First-principles data

- substitutional Mg–V_Ru pair diffusion along the Σ3 (112)[1-10] symmetric tilt grain boundary in CsCl-type RuAl: PBEsol (remark: not checked against measurements) energy change on moving the defect from bulk RuAl to the boundary (negative if energetically favourable) -0.98 eV
- diffusion of the interstitial H along the coincidence interface of RuAl(110) with O-terminated α-quartz SiO2(0001), 10:6 surface unit cells, twist angle 0°, in-plane strain in SiO2 of 1.1% and -1%: PBEsol (remark: the same calculation in r2SCAN missed its lab check; an idealized interface; some host atoms leave their sites in the lowest form; not relaxed in its magnetic state; the interface was relaxed in a higher electronic state) energy change on moving the defect from bulk RuAl to the boundary (negative if energetically favourable) -1.02 eV